- B3 aluminum arsenide, O(As)–O(As) center, charge +2: r²SCAN (remark: such values missed their lab check, which had only other elements; one k-point can split like atoms by about 0.3 eV) Al 2p E_B(defective) − E_B(pristine) in the initial-state picture for an atom 1.2 Å from the defect centre 1.88 eV, Al 2p ΔBE (initial state, defective minus perfect crystal, 4-atom average at 2.7 Å from the defect center) 1.20 eV, Al 2p ΔBE (initial state, defective minus perfect crystal, 2-atom average at 5.0 Å from the defect center) 1.08 eV